With r2SCAN ΔSCF, we obtain for an N atom (bonded to 5 Ti at 2.01 to 2.11 Å; 2.2 Å from the defect's centre; 2.0 Å into the electrode from the electrode's outer plane) at a Ti vacancy (4.2 Å into the electrode from the electrode's outer plane) in a stack of TiN(001)/HfO2(010)/TiN(001) heterostructure with HfO2 in the monoclinic phase (remark: atoms' shifts narrowly missed their lab check; one small model of the interface; the stack has a lower, rebuilt form) a N 1s core-electron binding energy (CEBE) from the Fermi level, with one-line calibration to experiment of 396.62 eV and a N 1s core-level shift relative to the mean binding energy inside the defect-free electrode of -0.41 eV.
With r2SCAN ΔSCF on r2SCAN+rVV10 geometries, we obtain for an N atom (in C6H16NSi; bonded to 2 C and Si) of reacted SiH3(NiPr2) (split into C6H16NSi (on Hf and O) and H (on Hf)) on clean (001)-oriented monoclinic HfO2 surface (adsorbed at an areal density of 0.95/nm²) (remark: its lab check passed, but had no case like this; the surface is metastable, as it has a lower form; other products may be lower) an E_B(N 1s) (adsorbate-free surface E_vac = 0, calibrated to one experimental line) of 403.78 eV.
Calculations on a surface N atom (bonded to 5 Ti, and to Si of the adsorbate; 0.1 Å above the adsorbate-free surface's top heavy atom) beside the adsorbed product of the step SiCl3* → SiCl2* + Cl* (earlier: Si2Cl6 dissociates at its bond to SiCl3; SiCl3 = trichlorosilyl) on bare TiN(100) surface (adsorbed at an areal density of 0.86/nm²) with RPBE ΔSCF on r2SCAN+rVV10 geometries (remark: its lab check passed, but had no case like this; the program warned about the relaxation's electronic state; the product may have lower forms) yield an E_B(N 1s) (E_F = 0, calibrated to one experimental line) of 397.27 eV and a N 1s BE shift from the substrate signal of 0.05 eV.
With r2SCAN ΔSCF on r2SCAN+rVV10 geometries, we obtain for an N atom (bonded to H and 2 Si, and to Al of the surface; donating an H bond to N) of intact adsorbed SiMe3(NHSiMe3) on bare AlN(10-10) surface (adsorbed at an areal density of 0.59/nm²) (remark: its lab check passed, but had no case like this; at best metastable, as a reacted form is lower) an E_B(N 1s) (adsorbate-free surface E_vac = 0, calibrated to one experimental line) of 403.97 eV, a N 1s BE shift from the substrate signal of 2.86 eV, an initial-state part of BE(N 1s) − BE(substrate N 1s) of 2.38 eV and a core-hole screening contribution to the N 1s BE shift relative to the substrate signal of 0.48 eV.
With HSE06 ΔSCF on r2SCAN+rVV10 geometries, we obtain for a surface N atom (bonded to 2 Si, and to Si of the adsorbate; 0.2 Å below the adsorbate-free surface's top heavy atom) beside intact adsorbed Si(OEt)4 on clean β-Si3N4(0001) surface (adsorbed at an areal density of 0.67/nm²) (remark: its lab check passed, but had no case like this; the surface is metastable, as it has a lower form; partly dissociated, with a bond stretched by over 18%) an E_B(N 1s) (adsorbate-free surface E_vac = 0, calibrated to one experimental line) of 403.22 eV and a N 1s BE shift from the substrate signal of 0.56 eV.
With HSE06 ΔSCF on r2SCAN+rVV10 geometries, we obtain for an N atom (in C4H13N2Si; bonded to 2 C and Si, and to Ga of the surface) of reacted SiH(NMe2)3 (split into C4H13N2Si (on Ga and N) and C2H6N (on Ga)) on bare GaN(10-10) surface (adsorbed at an areal density of 1.01/nm²) (remark: its lab check passed, but had no case like this; other products may be lower) an E_B(N 1s) (adsorbate-free surface E_vac = 0, calibrated to one experimental line) of 404.61 eV and a N 1s BE shift from the substrate signal of 2.82 eV.
Calculations on an N atom (in a molecule with no bond to the surface; bonded to 2 C and Zr; one of 3 alike) of intact adsorbed ZrCp(NMe2)3 on TMS-functionalized α-cristobalite SiO2(101) with 2.4 O-TMS and 2.4 OH per nm² (adsorbed at an areal density of 0.61/nm²) with HSE06 ΔSCF on r2SCAN+rVV10 geometries (remark: its lab check passed, but had no case like this; one of several forms of this termination) yield an E_B(N 1s) (adsorbate-free surface E_vac = 0, calibrated to one experimental line) of 402.07 eV.